Computed values

CdPbSSe (R3m) by r2SCAN meta-GGA -> E$_{form}$ -0.68 eV/atom
MoCdInF6 (P312) by WC -> E$_{form}$ -2.00 eV/atom
AuBiW2O8 (I-4) by WC -> E$_{form}$ -1.64 eV/atom
Zn$_{5}$MgTe$_{6}$ (P3m1) by WC (remark: doubtful: it includes the strain energy of another functional's geometry) -> E$_{form}$ -0.46 eV/atom
InAlS3 (C2/m) by PBEsol+D3(BJ) (remark: doubtful: it includes the strain energy of another functional's geometry) -> E$_{form}$ -0.82 eV/atom
ZrV3In2C2 (P3m1) by HSE06 hybrid DFT (remark: doubtful: it includes the strain energy of another functional's geometry) -> E$_{form}$ -0.50 eV/atom
Y2Zr2GeSi (P4mm) by DFT (PBEsol) -> E$_{form}$ -0.75 eV/atom
RuNb$_{4}$ (R$\bar{3}$m) by DFT (PBEsol) -> E$_{form}$ -0.18 eV/atom
FeW$_{5}$ (P4/mmm) by TM -> E$_{form}$ 0.09 eV/atom
Ru$_{6}$YP$_{4}$ (P$\bar{6}$m2) by HSE06 hybrid DFT (remark: doubtful: it includes the strain energy of another functional's geometry) -> E$_{form}$ -0.97 eV/atom
MnFePtAl (F-43m) by DFT-LDA -> E$_{form}$ -0.40 eV/atom
Ga$_{2}$BaO$_{4}$ (Ama2) by r2SCAN meta-GGA -> E$_{form}$ -2.44 eV/atom
rhombohedral V2SSeTe2 (R3m) by r²SCAN+rVV10 (remark: doubtful: it includes the strain energy of another functional's geometry) -> E$_{form}$ -0.68 eV/atom
AlRbSi (P6$_{3}$/mmc) by vdW-DF -> E$_{form}$ -0.20 eV/atom
HgAgPTe$_{4}$ (Pc) by SevenNet-l3i5+D3(BJ) (machine-learned potential) -> E$_{form}$ 0.01 eV/atom
W$_{2}$TiTa (Fm$\bar{3}$m) by r2SCAN meta-GGA -> E$_{form}$ 0.01 eV/atom